Simulation summary

Task: estimate the r2SCAN meta-GGA result for ZnO (wurtzite), Y content 8.33% of cation sites, compensating cation vacancies 4.17% of cation sites (cell and ions relaxed to zero stress, single Zn42Y4O48 SQS cell) (remark: not checked against measurements; functionals disagree widely).
Answer: kt2 (electromechanical coupling) 4.2 %

Q: What does DFT-LDA give for scandium-doped wurtzite GaN, 16.7% of cation sites, column-ordered along the c direction (Ga40Sc8N48 periodic cell, no epitaxial constraint, relaxed lattice) (remark: not checked against measurements)?
A: The kt2 (electromechanical coupling) is 4.4 %.